## Cd2Cs5Tl11 (space group Amm2), (001)-oriented surface, top layer Tl, then 2 Cs, Tl, 2 Tl, 2 Cs, 2 Tl (out of CsTl2) and 2 Cd and, on the other side, top layer Cs (out of CsTl2), then Tl, 2 Tl and 2 Tl
r2SCAN results
mean surface energy: 0.25 J/m²
mean tensile surface stress averaged over directions: 0.2 N/m

## Mg17Y2 (space group R-3m), (0001)-oriented surface, top layer Y2Mg6, then Mg and, on the other side, top layer Mg, then 3 Mg
r2SCAN results
mean surface energy: 0.78 J/m²
mean tensile surface stress averaged over directions: 0.6 N/m

## Pr3Tl5 (space group Cmcm), (001)-oriented surface, top layer half a plane of Tl, then 2 Pr and, on the other side, top layer half a plane of Tl, then PrTl3
r2SCAN results
mean surface energy: 0.96 J/m²
mean tensile surface stress averaged over directions: 0.8 N/m

## antiperovskite La3InO (space group Pm-3m), (100) surface, ending in LaIn over La2O and, on the other side, ending in La2O over LaIn
r2SCAN+rVV10 results
mean surface energy: 1.07 J/m²
mean tensile surface stress averaged over directions: 1.3 N/m

## RuSi4P4 (space group P1), (101) surface, ending in P over P and Si and, on the other side, ending in Si over P
r2SCAN results
mean surface energy: 1.55 J/m²
mean tensile surface stress averaged over directions: 2.1 N/m

## TiV15O24 (space group P1), (011) surface, ending in 4 O over TiV3 and, on the other side, ending in 4 O over 4 V, 4 O, 4 V, 4 O, 4 O and 4 V
r2SCAN results
mean surface energy: 1.39 J/m²
mean tensile surface stress averaged over directions: 0.6 N/m

## MnTa5 (space group P4/mmm), (001)-oriented surface, top layer Ta, then Mn and, on the other side, top layer Ta, then Ta and Ta
r2SCAN results
mean surface energy: 3.01 J/m²
mean tensile surface stress averaged over directions: 2.9 N/m

## Co3Ga2Mn3 (space group Pmmm), (010)-oriented surface, top layer Mn3Co, then Co2Ga2 and, on the other side, top layer Co2Ga2, then Mn3Co
r2SCAN results
mean surface energy: 1.95 J/m²
mean tensile surface stress averaged over directions: 1.4 N/m

## LaMgPtGe2 (space group I-4m2), (101) surface, ending in half a plane of La over Mg and, on the other side, ending in half a plane of La over Pt
r2SCAN results
mean surface energy: 1.31 J/m²
mean tensile surface stress averaged over directions: 0.8 N/m

## CrF4Sr (space group I4/mcm), (101)-oriented surface, top layer F, then Cr and, on the other side, top layer F, then Sr
r2SCAN+U results
mean surface energy: 0.67 J/m²
filled surface states above valence top: 0.25 eV
empty surface states below conduction bottom: 0.24 eV
mean tensile surface stress averaged over directions: 0.0 N/m

## L12 TiPd3 (space group Pm-3m), (100) surface, ending in TiPd over 2 Pd and, on the other side, ending in 2 Pd over TiPd
r2SCAN results
mean surface energy: 2.05 J/m²
mean tensile surface stress averaged over directions: 2.1 N/m

## P4Pd7Tb3 (space group C2/m), (001)-oriented surface, top layer Pd, then Pd and Tb and, on the other side, top layer Pd, then Tb
r2SCAN results
mean surface energy: 1.31 J/m²
mean tensile surface stress averaged over directions: 0.1 N/m

## Cs2F12KMn3 (space group C2/c), (001)-oriented surface, top layer half a plane of K, then Cs
r2SCAN+U results
mean surface energy: 0.35 J/m²
filled surface states above valence top: 0.14 eV
mean tensile surface stress averaged over directions: 0.1 N/m

## GeHf2 (space group I4/mcm), (110)-oriented surface, top layer 2 Hf, then Hf and, on the other side, top layer Hf, then 2 Ge
r2SCAN results
mean surface energy: 2.54 J/m²
mean tensile surface stress averaged over directions: 1.2 N/m

## CdHf2 (space group I4/mmm), (101)-oriented surface, top layer Cd, then Hf and, on the other side, top layer Hf, then Hf
r2SCAN results
mean surface energy: 1.88 J/m²
mean tensile surface stress averaged over directions: 1.4 N/m

## LaY(AsO4)2 (space group I-4), (101) surface, ending in Y over O and, on the other side, ending in La over O
r2SCAN results
mean surface energy: 1.06 J/m²
filled surface states above valence top: 0.37 eV
empty surface states below conduction bottom: 0.27 eV
mean tensile surface stress averaged over directions: 1.0 N/m

## Co17Y2 (space group R-3m), (10-11)-oriented surface, top layer Co, then YCo2 and, on the other side, top layer YCo2, then 2 Co
r2SCAN results
mean surface energy: 2.03 J/m²
mean tensile surface stress averaged over directions: 1.5 N/m

## ordered Ge0.3125Si0.6875 (space group P1), (001)-oriented surface, top layer Ge, then Si, Ge and Ge and, on the other side, top layer Si, then Ge, Si and Ge
r2SCAN results
mean surface energy: 1.48 J/m²
mean tensile surface stress averaged over directions: 1.7 N/m

## IrPt3Si4 (space group Pm), (001)-oriented surface, top layer Si, then Pt, Pt, Si, Si and Pt and, on the other side, top layer Si, then Ir
r2SCAN results
mean surface energy: 1.70 J/m²
mean tensile surface stress averaged over directions: 2.1 N/m

## nickel cobalt sulphide (space group Fd-3m), (100)-oriented surface, top layer Ni, then 2 S and, on the other side, top layer 2 S, then 2 Co
r2SCAN results
mean surface energy: 0.87 J/m²
mean tensile surface stress averaged over directions: -1.0 N/m

## In2S3 (space group Cc), (110) surface, ending in S over S and In and, on the other side, ending in S over In and S
r2SCAN+rVV10 results
mean surface energy: 0.59 J/m²
mean tensile surface stress averaged over directions: -0.1 N/m

## AuS2Ta14 (space group R-3), (10-11)-oriented surface, top layer half a plane of Ta, then Au and, on the other side, top layer half a plane of Ta, then Ta and Ta
r2SCAN results
mean surface energy: 2.48 J/m²
mean tensile surface stress averaged over directions: 2.9 N/m

## Ag2Mg10Y (space group Fmmm), (011)-oriented surface, top layer half a plane of Mg, then Mg and Mg2Ag2 and, on the other side, top layer half a plane of Mg, then YMg4
r2SCAN results
mean surface energy: 0.90 J/m²
mean tensile surface stress averaged over directions: 0.6 N/m

## Ag2LaSi2 (space group I4/mmm), (001)-oriented surface, top layer 2 Ag, then Si and, on the other side, top layer Si, then La
r2SCAN results
mean surface energy: 1.30 J/m²
mean tensile surface stress averaged over directions: 0.7 N/m

## B6Co21Ge2 (space group Fm-3m), (111)-oriented surface, top layer Co, then 7 Co and, on the other side, top layer Ge, then 3 B
r2SCAN results
mean surface energy: 2.28 J/m²
mean tensile surface stress averaged over directions: 2.9 N/m

## BeCu2S4Si (space group I-42m), (101)-oriented surface, top layer half a plane of Be, then S
r2SCAN results
mean surface energy: 0.58 J/m²
mean tensile surface stress averaged over directions: -0.6 N/m

## CuGaMg4 (space group I422), (110)-oriented surface, top layer Mg, then CuGa and, on the other side, top layer 2 Mg, then Mg
r2SCAN results
mean surface energy: 0.85 J/m²
mean tensile surface stress averaged over directions: 1.0 N/m

## CoTi2 (space group Fd-3m), (111)-oriented surface, top layer 3 Ti, then Co and, on the other side, top layer Co, then 3 Ti
r2SCAN results
mean surface energy: 2.16 J/m²
mean tensile surface stress averaged over directions: 2.3 N/m

## Heusler Co2FeGe (space group Fm-3m), (111)-oriented surface, top layer Ge, then Co and, on the other side, top layer Co, then Fe
r2SCAN results
mean surface energy: 2.33 J/m²
mean tensile surface stress averaged over directions: 3.3 N/m

## O9TiV3 (space group C2/c), (10-1)-oriented surface, top layer O, then O
r2SCAN results
mean surface energy: 0.45 J/m²
mean tensile surface stress averaged over directions: 1.4 N/m

## BaMg2Ag4 (space group I4/mmm), (101) surface, ending in Ba over Mg and, on the other side, ending in Mg over 2 Ag
r2SCAN results
mean surface energy: 0.76 J/m²
mean tensile surface stress averaged over directions: 0.6 N/m

## NdPt2 (space group Fd-3m), (111)-oriented surface, top layer Pt, then Nd and, on the other side, top layer Nd, then 3 Pt
r2SCAN results
mean surface energy: 1.65 J/m²
mean tensile surface stress averaged over directions: 2.8 N/m